Relaxed structures from a DFT study of interstitial Ti at the perfect 60° dislocation in Si (Fd-3m)

They can include metastable forms and reference structures, such as a clean host or a free molecule. Learned potentials proposed many of the starting structures, and made any amorphous part.

The defect in the dipole's cell (Si576Ti, net moment 2 μB), relaxed in r2SCAN:
577
Lattice="18.2425 -18.9558 -1.0481 21.6862 18.9558 0.6063 0 0 15.3992" pbc="T T T"
Si 23.824 -0.402 -0.186
Si 25.965 0.447 -0.192
Si 17.623 -2.761 -0.062
Si 19.831 -16.197 0.008
Si 22.111 -15.398 0.021
Si 20.048 -6.719 0.05
Si 22.259 -5.923 0.049
Si 15.473 -3.596 0.006
Si 22.101 -3.559 -0.036
Si 24.31 -2.738 -0.012
Si 15.509 -15.419 0.063
Si 15.651 -13.072 0.134
Si 22.276 -13.032 0.07
Si 24.546 -12.273 0.111
Si 17.854 -12.241 0.087
Si 17.894 -9.884 0.106
Si 24.589 -9.881 0.108
Si 20.104 -9.08 0.081
Si 13.497 -6.831 0.145
Si 26.832 -6.668 0.125
Si 15.639 -5.949 0.086
Si 29.034 -3.377 0.139
Si 11.292 -3.179 0.142
Si 13.542 -9.148 0.174
Si 26.842 -9.089 0.169
Si 29.081 -5.801 0.186
Si 11.342 -9.878 0.343
Si 10.886 -0.931 0.33
Si 31.619 -2.654 0.414
Si 9.123 -6.143 0.481
Si 38.799 -0.425 0.512
Si 32.289 -0.325 0.458
Si 34.544 0.423 0.499
Si 6.908 -6.783 0.602
Si 9.137 -3.857 0.587
Si 34.981 2.748 0.731
Si 4.98 -2.744 0.754
Si 30.792 3.859 0.925
Si 33.032 6.772 0.882
Si 5.426 -0.409 0.967
Si 7.702 0.31 1.037
Si 1.143 0.419 0.972
Si 30.814 6.144 1.007
Si 8.398 2.618 1.133
Si 28.596 9.866 1.139
Si 29.065 0.907 1.174
Si 28.643 3.157 1.343
Si 10.839 3.286 1.341
Si 10.839 5.739 1.296
Si 26.443 6.808 1.328
Si 13.083 9.052 1.317
Si 26.398 9.129 1.302
Si 24.294 13.07 1.347
Si 17.675 5.91 1.432
Si 24.297 5.935 1.391
Si 13.091 6.628 1.36
Si 19.886 6.708 1.43
Si 19.833 9.071 1.4
Si 15.337 9.854 1.374
Si 22.044 9.879 1.375
Si 15.385 12.247 1.371
Si 22.088 12.238 1.394
Si 17.656 13.016 1.413
Si 24.446 15.423 1.417
Si 15.621 2.723 1.495
Si 22.312 2.747 1.539
Si 17.829 3.545 1.514
Si 24.462 3.583 1.47
Si 17.834 15.381 1.466
Si 20.112 16.191 1.476
Si 13.972 -0.458 1.673
Si 20.539 -0.413 1.725
Si 27.19 -0.3 1.749
Si 16.111 0.387 1.662
Si 22.717 0.405 1.732
Si 18.768 -15.392 1.944
Si 18.753 -3.567 1.879
Si 25.533 -3.503 1.947
Si 14.371 -2.808 1.926
Si 20.937 -2.76 1.868
Si 16.536 -16.235 1.968
Si 18.937 -13.034 2.001
Si 21.173 -12.233 1.996
Si 21.221 -9.867 2.006
Si 16.798 -9.095 2.036
Si 23.457 -9.08 2.023
Si 16.736 -6.742 2.011
Si 23.417 -6.701 1.986
Si 18.92 -5.926 1.967
Si 25.651 -5.888 2.024
Si 12.359 -3.906 2.046
Si 27.771 -2.618 1.996
Si 14.586 -12.26 2.067
Si 14.614 -9.923 2.095
Si 27.97 -9.931 2.113
Si 30.218 -6.639 2.14
Si 12.432 -6.188 2.122
Si 32.505 -5.905 2.244
Si 10.237 -9.161 2.306
Si 32.67 -3.523 2.337
Si 31.193 0.704 2.267
Si 10.226 -6.861 2.366
Si 34.998 -2.76 2.35
Si 35.506 -0.429 2.433
Si 8.118 -2.951 2.547
Si 37.772 0.388 2.451
Si 5.859 -5.962 2.551
Si 5.93 -3.635 2.647
Si 33.975 3.614 2.672
Si 10.84 -0.898 2.775
Si 31.773 2.93 2.765
Si 34.066 5.945 2.776
Si 2.185 -0.394 2.897
Si 4.471 0.409 2.936
Si 8.561 -0.669 2.958
Si 4.954 2.744 2.993
Si 29.716 6.834 2.982
Si 29.696 9.137 3.038
Si 7.298 3.465 3.06
Si 7.419 5.855 3.093
Si 27.552 6.049 3.24
Si 9.706 6.593 3.198
Si 11.957 9.888 3.224
Si 25.308 9.933 3.221
Si 12.147 2.622 3.322
Si 14.284 5.873 3.307
Si 16.518 6.687 3.344
Si 23.191 6.728 3.315
Si 16.478 9.067 3.309
Si 23.134 9.083 3.292
Si 18.716 9.857 3.325
Si 18.766 12.224 3.335
Si 25.339 12.261 3.256
Si 21.005 13.03 3.33
Si 25.56 2.794 3.414
Si 14.394 3.491 3.384
Si 21.176 3.558 3.444
Si 27.645 3.723 3.372
Si 21.007 5.916 3.361
Si 21.182 15.39 3.39
Si 23.424 16.224 3.371
Si 12.686 0.303 3.501
Si 18.993 2.747 3.46
Si 17.22 -0.424 3.629
Si 19.384 0.401 3.621
Si 23.926 -0.392 3.68
Si 26.095 0.485 3.679
Si 22.102 -3.555 3.816
Si 17.631 -2.766 3.795
Si 24.316 -2.741 3.84
Si 19.829 -16.194 3.859
Si 15.481 -15.43 3.901
Si 22.108 -15.39 3.87
Si 22.275 -13.026 3.92
Si 17.848 -12.248 3.935
Si 20.102 -9.083 3.929
Si 20.048 -6.719 3.897
Si 15.638 -5.956 3.941
Si 22.26 -5.922 3.897
Si 15.484 -3.601 3.851
Si 11.215 -2.998 3.856
Si 15.639 -13.076 3.972
Si 24.547 -12.265 3.958
Si 17.891 -9.889 3.954
Si 24.592 -9.874 3.957
Si 26.847 -9.079 4.017
Si 13.51 -6.872 4.049
Si 26.835 -6.655 3.972
Si 29.084 -5.769 4.033
Si 29.074 -3.32 3.979
Si 13.545 -9.182 4.053
Si 11.339 -9.905 4.197
Si 31.494 -2.638 4.2
Si 32.077 -0.308 4.212
Si 9.132 -6.096 4.319
Si 34.415 0.409 4.325
Si 6.917 -6.754 4.446
Si 9.129 -3.797 4.412
Si 38.804 -0.429 4.364
Si 5.006 -2.746 4.621
Si 34.941 2.732 4.563
Si 33.021 6.742 4.737
Si 1.128 0.424 4.815
Si 30.811 3.78 4.769
Si 5.527 -0.421 4.859
Si 30.808 6.08 4.862
Si 7.872 0.289 4.975
Si 8.43 2.625 4.993
Si 28.598 9.894 4.986
Si 26.426 6.859 5.129
Si 26.392 9.17 5.126
Si 10.854 3.294 5.2
Si 10.845 5.744 5.151
Si 24.297 5.944 5.236
Si 13.095 6.63 5.213
Si 13.085 9.053 5.169
Si 15.34 9.852 5.226
Si 22.045 9.88 5.225
Si 15.388 12.244 5.227
Si 22.09 12.24 5.246
Si 24.301 13.064 5.208
Si 15.61 2.723 5.342
Si 28.725 2.98 5.319
Si 24.448 3.589 5.324
Si 17.672 5.906 5.283
Si 19.885 6.706 5.283
Si 19.833 9.071 5.251
Si 17.658 13.013 5.262
Si 17.835 15.378 5.318
Si 24.464 15.42 5.281
Si 20.112 16.188 5.324
Si 22.302 2.754 5.383
Si 17.826 3.539 5.364
Si 13.84 -0.503 5.496
Si 16.007 0.376 5.497
Si 22.713 0.411 5.547
Si 20.55 -0.414 5.555
Si 18.755 -3.571 5.733
Si 20.937 -2.761 5.718
Si 27.248 -0.321 5.676
Si 16.519 -16.232 5.811
Si 18.759 -15.398 5.793
Si 21.17 -12.237 5.848
Si 23.413 -6.705 5.836
Si 18.927 -5.929 5.818
Si 12.287 -3.738 5.809
Si 25.535 -3.51 5.795
Si 14.374 -2.812 5.763
Si 18.931 -13.038 5.852
Si 14.601 -12.276 5.922
Si 21.217 -9.87 5.856
Si 16.802 -9.094 5.887
Si 23.455 -9.084 5.873
Si 16.744 -6.74 5.862
Si 12.384 -6.063 5.938
Si 25.647 -5.893 5.876
Si 27.781 -2.641 5.859
Si 14.631 -9.95 5.955
Si 27.972 -9.92 5.962
Si 30.222 -6.618 5.987
Si 10.24 -9.145 6.145
Si 32.509 -5.877 6.09
Si 32.638 -3.487 6.123
Si 10.218 -6.842 6.205
Si 34.981 -2.756 6.191
Si 35.47 -0.423 6.248
Si 31.376 0.651 6.222
Si 37.753 0.389 6.285
Si 5.876 -5.956 6.408
Si 8.179 -2.95 6.421
Si 29.096 0.878 6.398
Si 5.974 -3.625 6.513
Si 34.012 3.619 6.533
Si 31.825 2.933 6.631
Si 34.081 5.947 6.629
Si 2.161 -0.39 6.728
Si 4.43 0.421 6.747
Si 4.952 2.75 6.835
Si 29.712 6.846 6.814
Si 8.763 -0.726 6.915
Si 7.298 3.481 6.9
Si 7.419 5.866 6.938
Si 29.702 9.147 6.876
Si 9.707 6.603 7.046
Si 27.578 3.892 7.127
Si 27.506 6.174 7.055
Si 23.138 9.088 7.143
Si 11.958 9.902 7.072
Si 25.323 9.912 7.085
Si 25.355 12.25 7.114
Si 12.15 2.591 7.181
Si 25.563 2.798 7.249
Si 14.391 3.48 7.238
Si 14.281 5.865 7.159
Si 21.014 5.916 7.212
Si 16.515 6.682 7.195
Si 23.197 6.735 7.164
Si 16.477 9.062 7.159
Si 18.713 9.855 7.175
Si 18.763 12.223 7.186
Si 21.001 13.028 7.18
Si 21.174 15.388 7.238
Si 23.409 16.228 7.213
Si 18.995 2.747 7.31
Si 21.179 3.555 7.298
Si 17.218 -0.419 7.444
Si 12.749 0.277 7.425
Si 23.82 -0.401 7.514
Si 19.395 0.4 7.451
Si 25.958 0.447 7.5
Si 17.621 -2.761 7.637
Si 19.827 -16.198 7.709
Si 22.11 -15.398 7.721
Si 20.046 -6.721 7.749
Si 22.257 -5.924 7.748
Si 15.472 -3.597 7.705
Si 22.1 -3.56 7.664
Si 24.307 -2.739 7.681
Si 15.496 -15.431 7.765
Si 15.645 -13.08 7.833
Si 22.276 -13.031 7.77
Si 24.548 -12.269 7.811
Si 17.849 -12.247 7.787
Si 17.892 -9.888 7.805
Si 24.593 -9.875 7.808
Si 20.102 -9.083 7.781
Si 13.497 -6.832 7.844
Si 26.837 -6.652 7.822
Si 15.639 -5.949 7.785
Si 29.083 -3.308 7.846
Si 11.293 -3.179 7.842
Si 13.541 -9.15 7.873
Si 26.848 -9.077 7.868
Si 29.087 -5.762 7.888
Si 11.342 -9.882 8.041
Si 31.523 -2.63 8.038
Si 10.887 -0.931 8.029
Si 32.24 -0.331 8.138
Si 9.123 -6.142 8.181
Si 38.79 -0.423 8.214
Si 34.512 0.397 8.214
Si 6.908 -6.783 8.303
Si 9.137 -3.856 8.287
Si 34.966 2.73 8.424
Si 4.981 -2.743 8.455
Si 30.805 3.838 8.59
Si 33.031 6.768 8.577
Si 5.427 -0.408 8.667
Si 7.703 0.311 8.736
Si 1.139 0.417 8.674
Si 30.817 6.125 8.699
Si 29.045 0.913 8.842
Si 8.398 2.619 8.832
Si 28.596 9.866 8.838
Si 28.648 3.162 9.029
Si 10.84 3.287 9.041
Si 10.84 5.741 8.996
Si 26.44 6.816 9.033
Si 13.083 9.057 9.016
Si 26.397 9.136 9.006
Si 24.294 13.07 9.048
Si 17.675 5.91 9.132
Si 24.294 5.943 9.089
Si 13.091 6.631 9.06
Si 19.886 6.709 9.13
Si 19.833 9.072 9.1
Si 15.339 9.855 9.074
Si 22.044 9.879 9.075
Si 15.386 12.248 9.069
Si 22.088 12.239 9.094
Si 17.657 13.019 9.114
Si 24.447 15.422 9.118
Si 15.621 2.723 9.195
Si 22.309 2.75 9.238
Si 17.829 3.545 9.213
Si 24.456 3.593 9.163
Si 17.829 15.386 9.161
Si 20.111 16.191 9.176
Si 13.972 -0.459 9.373
Si 20.536 -0.412 9.424
Si 16.112 0.386 9.362
Si 22.713 0.408 9.43
Si 27.178 -0.283 9.45
Si 18.767 -15.392 9.646
Si 18.75 -3.567 9.578
Si 25.532 -3.499 9.639
Si 14.371 -2.809 9.625
Si 20.933 -2.759 9.565
Si 16.535 -16.233 9.67
Si 18.937 -13.033 9.701
Si 21.173 -12.233 9.696
Si 21.221 -9.866 9.705
Si 16.797 -9.096 9.735
Si 23.458 -9.079 9.722
Si 16.736 -6.743 9.711
Si 23.417 -6.699 9.685
Si 18.92 -5.927 9.666
Si 25.651 -5.884 9.723
Si 12.359 -3.907 9.746
Si 27.764 -2.596 9.701
Si 14.584 -12.262 9.766
Si 14.613 -9.925 9.794
Si 27.97 -9.927 9.811
Si 30.216 -6.626 9.839
Si 12.432 -6.189 9.821
Si 32.507 -5.904 9.945
Si 32.668 -3.522 9.928
Si 10.237 -9.163 10.003
Si 31.172 0.703 9.954
Si 10.226 -6.863 10.065
Si 34.997 -2.755 10.051
Si 35.501 -0.427 10.141
Si 8.118 -2.951 10.247
Si 37.769 0.39 10.16
Si 5.859 -5.962 10.251
Si 5.93 -3.634 10.347
Si 31.773 2.924 10.449
Si 33.974 3.611 10.366
Si 10.84 -0.898 10.475
Si 34.065 5.942 10.471
Si 2.186 -0.395 10.597
Si 4.472 0.41 10.636
Si 8.562 -0.668 10.657
Si 4.955 2.745 10.693
Si 29.719 6.827 10.672
Si 29.698 9.131 10.735
Si 7.299 3.465 10.759
Si 7.42 5.856 10.793
Si 27.555 6.046 10.94
Si 9.707 6.595 10.897
Si 11.956 9.896 10.923
Si 25.307 9.935 10.925
Si 12.147 2.622 11.021
Si 14.284 5.873 11.005
Si 16.518 6.688 11.044
Si 23.189 6.73 11.016
Si 16.478 9.068 11.009
Si 23.134 9.084 10.993
Si 18.716 9.857 11.025
Si 18.765 12.226 11.036
Si 25.338 12.263 10.958
Si 21.005 13.03 11.031
Si 25.552 2.811 11.105
Si 14.394 3.49 11.083
Si 21.175 3.559 11.144
Si 27.65 3.717 11.059
Si 21.006 5.917 11.061
Si 21.181 15.39 11.09
Si 23.423 16.224 11.071
Si 12.686 0.303 11.201
Si 18.992 2.747 11.16
Si 17.22 -0.424 11.329
Si 19.383 0.401 11.321
Si 23.92 -0.386 11.379
Si 26.08 0.509 11.369
Si 22.099 -3.552 11.511
Si 17.631 -2.767 11.494
Si 24.312 -2.734 11.529
Si 19.832 -16.192 11.558
Si 15.485 -15.423 11.604
Si 22.109 -15.389 11.57
Si 22.276 -13.025 11.619
Si 17.85 -12.245 11.635
Si 20.103 -9.08 11.629
Si 20.049 -6.717 11.596
Si 15.638 -5.956 11.641
Si 22.261 -5.919 11.595
Si 15.484 -3.602 11.551
Si 11.215 -2.999 11.556
Si 15.641 -13.071 11.672
Si 24.546 -12.266 11.658
Si 17.892 -9.886 11.653
Si 24.591 -9.875 11.656
Si 26.844 -9.083 11.716
Si 13.509 -6.873 11.748
Si 26.83 -6.66 11.67
Si 29.078 -5.78 11.744
Si 29.062 -3.336 11.667
Si 13.544 -9.183 11.752
Si 31.548 -2.702 11.831
Si 11.337 -9.907 11.895
Si 32.087 -0.293 11.893
Si 9.132 -6.097 12.018
Si 34.424 0.421 12.044
Si 6.918 -6.756 12.144
Si 9.129 -3.798 12.111
Si 38.812 -0.43 12.063
Si 5.005 -2.745 12.32
Si 34.944 2.743 12.262
Si 30.811 3.776 12.449
Si 33.021 6.739 12.433
Si 1.133 0.427 12.515
Si 5.528 -0.421 12.558
Si 30.805 6.08 12.559
Si 7.872 0.289 12.674
Si 8.431 2.624 12.693
Si 28.599 9.891 12.683
Si 26.428 6.854 12.829
Si 26.394 9.166 12.827
Si 10.854 3.294 12.899
Si 10.845 5.743 12.85
Si 24.296 5.946 12.937
Si 13.095 6.63 12.91
Si 13.084 9.053 12.866
Si 15.338 9.853 12.926
Si 22.044 9.879 12.926
Si 15.386 12.245 12.927
Si 22.09 12.239 12.947
Si 24.3 13.066 12.909
Si 15.61 2.723 13.042
Si 28.736 2.958 13.005
Si 24.448 3.592 13.024
Si 17.672 5.906 12.983
Si 19.885 6.705 12.983
Si 19.833 9.07 12.952
Si 17.656 13.012 12.965
Si 17.833 15.376 13.017
Si 24.462 15.421 12.981
Si 20.11 16.189 13.024
Si 22.301 2.755 13.083
Si 17.825 3.539 13.064
Si 13.84 -0.504 13.196
Si 16.007 0.375 13.197
Si 22.713 0.413 13.249
Si 20.549 -0.413 13.256
Si 18.757 -3.57 13.433
Si 20.939 -2.759 13.417
Si 27.232 -0.308 13.357
Si 16.529 -16.228 13.51
Si 18.765 -15.393 13.492
Si 21.172 -12.234 13.547
Si 23.414 -6.701 13.535
Si 18.928 -5.927 13.517
Si 12.287 -3.739 13.509
Si 25.517 -3.51 13.488
Si 14.374 -2.812 13.463
Si 18.935 -13.034 13.551
Si 14.605 -12.271 13.623
Si 21.219 -9.866 13.556
Si 16.804 -9.092 13.586
Si 23.457 -9.082 13.573
Si 16.745 -6.739 13.561
Si 12.383 -6.064 13.638
Si 25.652 -5.894 13.577
Si 27.763 -2.627 13.553
Si 14.631 -9.946 13.654
Si 27.97 -9.924 13.661
Si 30.222 -6.633 13.686
Si 10.24 -9.147 13.844
Si 32.503 -5.885 13.792
Si 32.687 -3.499 13.823
Ti 30.454 -1.662 13.823
Si 10.217 -6.844 13.904
Si 35.002 -2.748 13.897
Si 35.498 -0.421 13.947
Si 31.433 0.744 13.918
Si 37.769 0.393 13.983
Si 5.876 -5.957 14.106
Si 8.179 -2.95 14.12
Si 29.101 0.864 14.142
Si 5.974 -3.626 14.211
Si 34.029 3.633 14.237
Si 34.081 5.96 14.33
Si 2.164 -0.39 14.427
Si 4.431 0.422 14.446
Si 31.821 3.015 14.353
Si 4.954 2.75 14.535
Si 29.712 6.844 14.513
Si 8.763 -0.726 14.615
Si 7.298 3.48 14.599
Si 7.418 5.865 14.638
Si 29.7 9.147 14.574
Si 27.511 6.156 14.748
Si 9.706 6.6 14.746
Si 27.589 3.867 14.823
Si 23.139 9.086 14.844
Si 11.959 9.893 14.771
Si 25.324 9.911 14.784
Si 25.356 12.249 14.814
Si 12.149 2.59 14.88
Si 25.564 2.793 14.947
Si 14.39 3.48 14.937
Si 14.28 5.864 14.858
Si 21.014 5.915 14.912
Si 16.514 6.682 14.895
Si 23.198 6.732 14.867
Si 16.476 9.062 14.858
Si 18.713 9.854 14.875
Si 18.763 12.221 14.886
Si 21 13.027 14.88
Si 21.173 15.387 14.937
Si 23.407 16.229 14.913
Si 18.995 2.747 15.01
Si 21.18 3.555 14.999
Si 17.218 -0.419 15.145
Si 12.748 0.276 15.125
Si 19.395 0.4 15.152
